DFT results

formula & symmetry & system & theory & surface energy [J/m2] \\
\hline
ordered In$_{0.4}$Ga$_{0.6}$As$_{0.2}$Sb$_{0.8}$(100) slab & Imm2 & 6.6 Å film & DFT-r2SCAN & 0.53 \\